First-principles data

Formula	Symmetry	Case	Functional	Remark	Result
BiO6SbSr2	R-3	under 8 GPa pressure	PBEsol	-	V/N 14.0 Å3/atom
Co3AgAu2Sb6	R-3	-	PBEsol+DMFT	-	long-time d-shell moment in the paramagnet (maximum over sites) 0.235 μB; maximum equal-time d-shell moment 1.359 μB; effective mass enhancement 1.282
Ge2H2O3	R-3	-	HSE06+D3	-	calculated energy gap 6.43 eV
Ag2HgS2Se2Sn	P1	P1 ordering, 67% unlike pairs	HLE17	-	calculated energy gap 0.38 eV
As2HfNi2	I4/mmm	-	AM05	-	V/N 14.5 Å3/atom
C4HfSi4Sn	Cm	-	HSE06	-	calculated energy gap 0.00 eV
GeO4Si	Cmmm	-	G0W0+BSE	-	BSE refractive index at 589 nm 1.826
AgIr5	P4/mmm	-	MACE-MPA-0 (machine-learned potential)	-	K_0 270 GPa
CoFeGe3Mn3	P6322	-	MS-B86bl	-	magnetization M 1.51 Bohr magnetons per atom
face-centered cubic argon	-	(111) in-plane biaxial strain of -0.8%	r2SCAN+D3(BJ)	-	V/N 36.7 Å3/atom
Cd5MgTe6	P3m1	with the lattice vectors of MgZn5Te6	HSE06	-	calculated energy gap 2.31 eV
TiIrCuIn	F-43m	-0.8% biaxial strain in the (111) plane	MACE-MPA-0 (machine-learned potential)	-	strain-induced change in total energy 1.542 meV per atom; average in-plane normal stress (+ tensile, − compressive) -1.947 GPa
AsBGa4N4	R3m	under 1 GPa pressure	rev-vdW-DF2	-	density of states N(E) averaged over approximately E_F ± 0.2 eV 0.133 states/eV per atom
CrO8RbTe2	P-3	-	LC-ωPBE	-	calculated energy gap 9.32 eV
AgGe	P6/mmm	-	SCAN	doubtful	density of states N(E) averaged over approximately E_F ± 0.2 eV 0.443 states/eV per atom
C4Si3Zr	Amm2	with the lattice vectors of TiSi3C4	HSE06	-	calculated minimum direct band gap 2.552 eV
Co2Ga3Zr3	P-62m	-	PET-OMat-S (machine-learned potential)	without LO-TO splitting	highest phonon wavenumber at q = 0 (without LO–TO splitting) 216 cm^-1
Al3Pu	Pm-3m	(001) in-plane biaxial strain of +4.5%	rVV10	-	V/N 20.5 Å3/atom
Al2S2Se3	Cm	-	optB88-vdW	-	electron effective mass m* 0.61 mₑ
AlGa3In2Se6	P-1	P-1 ordering, 40% unlike pairs	rev-vdW-DF2	-	V/N 26.5 Å3/atom
Ni3Se4Tl2	Fmmm	under +1.2% shear between [010] and [100]	HSE12	-	calculated minimum direct band gap 1.379 eV
InGaZnO4	R3m	-	PBEsol	-	V/N 11.7 Å3/atom
TaWCo3Cu	R3m	-	MACE-MPA-0 (machine-learned potential)	-	formation energy 0.01 eV per atom
AgPd5	C2/m	(001) in-plane biaxial strain of -1%	LDA	-	V/N 14.3 Å3/atom